First-principles data

| Crystal | Space group | Theory | Calculated smallest direct gap [eV] |
|---|---|---|---|
| Ba3SrCd2S6 | Cm | HLE17 | 2.879 |